At the r2SCAN+rVV10 level, AlCd$_{2}$AgS$_{4}$ (Pmn2$_{1}$) (temperature: 300) shows a r2SCAN Boltzmann-transport lattice thermal conductivity κ$_{l}$ along the best-conducting direction at 300 K of 1.78 W m⁻¹ K⁻¹, an isotopically pure average lattice thermal conductivity at 300 K (r2SCAN, BTE) of 1.63 W m⁻¹ K⁻¹, a proportion of heat-carrying phonon scattering due to four-phonon interactions in an r2SCAN BTE calculation at 300 K of 26.5 %, a phonon mean-free-path at a normalised accumulated thermal conductivity of 0.5 at 300 K (Peierls–Boltzmann equation, r²SCAN) of 59.7 nm, a lattice thermal conductivity along the a axis at 300 K from the Boltzmann transport equation with r2SCAN of 1.78 W m⁻¹ K⁻¹ and a r2SCAN lattice thermal conductivity κ$_{L}$ in the b direction at 300 K from the phonon Boltzmann equation of 1.48 W m⁻¹ K⁻¹.
At the DFT (r2SCAN) level, GaTaO$_{4}$ (gallium tantalate) (Pnc2) shows a r2SCAN Boltzmann-transport lattice thermal conductivity κ$_{l}$ along the best-conducting direction at 300 K of 7.58 W m⁻¹ K⁻¹.